Computed values

The N-S pair (interstitial N and S on Mo's site) in Mo in Im-3m (108-site supercell, 3.66 Å apart, sharing no host neighbours, N beside 4 Mo) was studied in r²SCAN, where its distance of the sulfur atom from its nominal lattice position equals 0.31 Å.